DFT results

Sn₂Cs₂O₃ [R3̄m], temperature: 300, carriers: holes, doping: 19 by r2SCAN's bands with HSE06's correction to the gap (with spin-orbit coupling) -> calculated E_g (with SOC) 1.61 eV
GaZn₂Ir₅B₂ [P4/mbm] by r²SCAN -> mean atomic volume 12.7 Å³ per atom
Cs2AgGeBr4Cl2 [I4/mmm] by anisotropic Eliashberg theory in PBEsol -> anisotropic Eliashberg T_c 2.5 K
LiSn2Sb2 [R-3m] by anisotropic Eliashberg theory in PBEsol -> anisotropic Eliashberg T_c 1.9 K